DFT results

At the transition-state theory on rev-vdW-DF2//r2SCAN+rVV10 level, HfI4 adsorbed on a full inhibitor layer of acetylacetone (enol) (bound by Hacac → C5H7O2* + ½ H2; 2.7 per nm²), less one molecule per cell, on bare Cu(111) (1.48 nm² cell) (remark: not checked against measurements; the inhibitors move aside, over an unknown barrier; with estimated vibrations) shows an Arrhenius activation energy Ea,des for desorption of the intact molecule, T = 250 °C of 3.01 eV, a base-10 logarithm of the rate constant for desorption of the intact molecule in s⁻¹ at 150 °C of -17.7, a base-10 logarithm of the rate constant for desorption of the intact molecule in s⁻¹ at 250 °C of -10.8 and a base-10 logarithm of the rate constant for desorption of the intact molecule in s⁻¹ at 350 °C of -6.2.

According to transition-state theory on rev-vdW-DF2//r2SCAN+rVV10, 3-hexyne adsorbed on clean tungsten (110) surface (1.13 nm² periodic slab model) (remark: this method missed its lab check on desorption) has an Arrhenius activation energy Ea,des for desorption of the intact molecule, T = 250 °C of 4.47 eV, a base-10 logarithm of the rate constant for desorption of the intact molecule in s⁻¹ at 150 °C of -34.2, a base-10 logarithm of the rate constant for desorption of the intact molecule in s⁻¹ at 250 °C of -24.0, a base-10 logarithm of the rate constant for desorption of the intact molecule in s⁻¹ at 350 °C of -17.1 and a base-10 logarithm of the rate constant for desorption of the intact molecule in s⁻¹ at 450 °C of -12.1.

At the transition-state theory on ωB97M-V//r2SCAN+rVV10 level, (1,3-cyclohexadiene)(p-cymene)ruthenium adsorbed on a full inhibitor layer of acetic acid (bound by AcOH + NH2* → C2H3O2* + NH3; 4.3 per nm²), less one molecule per cell, on amorphous Si3N4 with 4.3 NH2 and 4.3 NH per nm² (1.16 nm² cell) (remark: not checked against measurements; one patch of a glass that a learned potential made; the slab has a lower form; with estimated vibrations) shows an Arrhenius activation energy Ea,des for desorption of the intact molecule, T = 250 °C of 1.16 eV, a base-10 logarithm of the rate constant for desorption of the intact molecule in s⁻¹ at 150 °C of 5.1, a base-10 logarithm of the rate constant for desorption of the intact molecule in s⁻¹ at 250 °C of 7.8 and a base-10 logarithm of the rate constant for desorption of the intact molecule in s⁻¹ at 350 °C of 9.5.

According to transition-state theory on rev-vdW-DF2//r2SCAN+rVV10, bis(cyclopentadienyl)dihydridomolybdenum adsorbed on a full inhibitor layer of (dimethylamino)trimethylsilane (bound by SiMe3(NMe2) → SiC5H14N* + ½ H2; 2.0 per nm²) on clean molybdenum (110) surface (1.54 nm² periodic slab model) (remark: not checked against measurements; it binds more strongly between the inhibitors; rates may be too high at low temperature; with estimated vibrations) has an Arrhenius activation energy Ea,des for desorption of the intact molecule, T = 250 °C of 0.45 eV, a base-10 logarithm of the rate constant for desorption of the intact molecule in s⁻¹ at 150 °C of 11.6 and a base-10 logarithm of the rate constant for desorption of the intact molecule in s⁻¹ at 250 °C of 12.7.

According to transition-state theory on rev-vdW-DF2//r2SCAN+rVV10, (1-ethyl-1,4-cyclohexadiene)(ethylbenzene)ruthenium adsorbed on a full inhibitor layer of aniline (bound by aniline → C6H6N* + ½ H2; 4.5 per nm²), less one molecule per cell, on bare TiN(100) slab (1.78 nm² periodic slab model) (remark: not checked against measurements; its electronic state is in doubt; with estimated vibrations) has an Arrhenius activation energy Ea,des for desorption of the intact molecule, T = 250 °C of 0.65 eV, a base-10 logarithm of the rate constant for desorption of the intact molecule in s⁻¹ at 150 °C of 11.4 and a base-10 logarithm of the rate constant for desorption of the intact molecule in s⁻¹ at 250 °C of 12.9.

At the transition-state theory on ωB97M-V//r2SCAN+rVV10 level, (cyclopentadienyl)tris(dimethylamido)hafnium adsorbed on a full inhibitor layer of benzenethiol (bound by PhSH + OH* → C6H5S* + H2O; 4.2 per nm²) on a-HfO2 (6.7 OH/nm²) (1.19 nm² periodic slab model) (remark: not checked against measurements; one patch of a glass that a learned potential made; with estimated vibrations) shows an Arrhenius activation energy Ea,des for desorption of the intact molecule, T = 250 °C of 0.84 eV, a base-10 logarithm of the rate constant for desorption of the intact molecule in s⁻¹ at 150 °C of 9.1, a base-10 logarithm of the rate constant for desorption of the intact molecule in s⁻¹ at 250 °C of 11.0 and a base-10 logarithm of the rate constant for desorption of the intact molecule in s⁻¹ at 350 °C of 12.3.

At the transition-state theory on optB88-vdW//r2SCAN+rVV10 level, butylsilane adsorbed on methylated a-SiO2 representing SiOCH, with surface densities of 2.8 nm⁻² for Si-CH3 and 1.4 nm⁻² for OH (1.45 nm² periodic slab model) (remark: not checked against measurements; one patch of a glass that a learned potential made; the slab may have a lower form) shows an Arrhenius activation energy Ea,des for desorption of the intact molecule, T = 250 °C of 0.72 eV, a base-10 logarithm of the rate constant for desorption of the intact molecule in s⁻¹ at 150 °C of 8.8, a base-10 logarithm of the rate constant for desorption of the intact molecule in s⁻¹ at 250 °C of 10.4, a base-10 logarithm of the rate constant for desorption of the intact molecule in s⁻¹ at 350 °C of 11.5 and a base-10 logarithm of the rate constant for desorption of the intact molecule in s⁻¹ at 450 °C of 12.3.

According to transition-state theory on ωB97M-V//r2SCAN+rVV10, HfCl4 adsorbed on AlN(0001), with NH2 on three in four of the top Al atoms and NH3 on the rest (1.00 nm² cell) (remark: not checked against measurements; the polar slab has an unscreened field) has an Arrhenius activation energy Ea,des for desorption of the intact molecule, T = 250 °C of 1.78 eV, a base-10 logarithm of the rate constant for desorption of the intact molecule in s⁻¹ at 150 °C of -2.4, a base-10 logarithm of the rate constant for desorption of the intact molecule in s⁻¹ at 250 °C of 1.7, a base-10 logarithm of the rate constant for desorption of the intact molecule in s⁻¹ at 350 °C of 4.4 and a base-10 logarithm of the rate constant for desorption of the intact molecule in s⁻¹ at 450 °C of 6.4.

According to transition-state theory on r2SCAN+rVV10, H2 adsorbed on a full inhibitor layer of trichloro(propyl)silane (bound by Si(nPr)Cl3 + H* → SiC3H7Cl2* + HCl; 2.7 per nm²) on a-Al2O3 (7.2 OH/nm²) (1.11 nm² periodic slab model) (remark: this method missed its lab check on layers' densities and losses; one patch of a glass that a learned potential made; the slab has a lower form) has an Arrhenius activation energy Ea,des for desorption of the intact molecule, T = 250 °C of 0.03 eV, a log10(A_des / s⁻¹) for molecular desorption at 250 °C of 12.7, a base-10 logarithm of the rate constant for desorption of the intact molecule in s⁻¹ at 150 °C of 12.3, a base-10 logarithm of the rate constant for desorption of the intact molecule in s⁻¹ at 250 °C of 12.4, a base-10 logarithm of the rate constant for desorption of the intact molecule in s⁻¹ at 350 °C of 12.5 and a base-10 logarithm of the rate constant for desorption of the intact molecule in s⁻¹ at 450 °C of 12.5.

At the transition-state theory on r2SCAN+rVV10 level, dicarbonyl(cyclopentadienyl)(ethyl)ruthenium adsorbed on clean ruthenium (0001) surface (1.01 nm² periodic slab model) shows an Arrhenius activation energy Ea,des for desorption of the intact molecule, T = 250 °C of 3.21 eV, a log10(A_des / s⁻¹) for molecular desorption at 250 °C of 19.8, a base-10 logarithm of the rate constant for desorption of the intact molecule in s⁻¹ at 150 °C of -18.4, a base-10 logarithm of the rate constant for desorption of the intact molecule in s⁻¹ at 250 °C of -11.1, a base-10 logarithm of the rate constant for desorption of the intact molecule in s⁻¹ at 350 °C of -6.1 and a base-10 logarithm of the rate constant for desorption of the intact molecule in s⁻¹ at 450 °C of -2.6.

At the transition-state theory on optB88-vdW//r2SCAN+rVV10 level, bis(ethylcyclopentadienyl)ruthenium adsorbed on a full inhibitor layer of butanethiol (bound by BuSH + OH* → C4H9S* + H2O; 3.0 per nm²), less one molecule per cell, on hydroxylated monoclinic ZrO2(-111), with 4.5 bridging OH per nm² (1.33 nm² cell) (remark: not checked against measurements; with estimated vibrations) shows an Arrhenius activation energy Ea,des for desorption of the intact molecule, T = 250 °C of 1.23 eV, a base-10 logarithm of the rate constant for desorption of the intact molecule in s⁻¹ at 150 °C of 3.6, a base-10 logarithm of the rate constant for desorption of the intact molecule in s⁻¹ at 250 °C of 6.4 and a base-10 logarithm of the rate constant for desorption of the intact molecule in s⁻¹ at 350 °C of 8.3.

At the transition-state theory on HSE06-D3(BJ)//r2SCAN+rVV10 level, HfCl4 adsorbed on a full inhibitor layer of butylphosphonic acid (bound by BuPO3H2 + OH* → PC4H10O3* + H2O; 3.4 per nm²), less one molecule per cell, on amorphous TiO2 with 4.1 OH per nm² (1.46 nm² cell) (remark: not checked against measurements; a better pose may have been missed; one patch of a glass that a learned potential made; the reference layer relaxed to a lower form; with estimated vibrations) shows an Arrhenius activation energy Ea,des for desorption of the intact molecule, T = 250 °C of 1.43 eV, a base-10 logarithm of the rate constant for desorption of the intact molecule in s⁻¹ at 150 °C of 0.2, a base-10 logarithm of the rate constant for desorption of the intact molecule in s⁻¹ at 250 °C of 3.4 and a base-10 logarithm of the rate constant for desorption of the intact molecule in s⁻¹ at 350 °C of 5.6.

According to transition-state theory on r2SCAN+rVV10, tetrakis(dimethylamido)hafnium adsorbed on a full inhibitor layer of acetylacetone (enol) (bound by Hacac → C5H7O2* + ½ H2; 2.4 per nm²), less one molecule per cell, on clean platinum (111) surface (1.67 nm² periodic slab model) (remark: not checked against measurements; with estimated vibrations) has an Arrhenius activation energy Ea,des for desorption of the intact molecule, T = 250 °C of 1.22 eV, a log10(A_des / s⁻¹) for molecular desorption at 250 °C of 19.1, a base-10 logarithm of the rate constant for desorption of the intact molecule in s⁻¹ at 150 °C of 4.5, a base-10 logarithm of the rate constant for desorption of the intact molecule in s⁻¹ at 250 °C of 7.3 and a base-10 logarithm of the rate constant for desorption of the intact molecule in s⁻¹ at 350 °C of 9.2.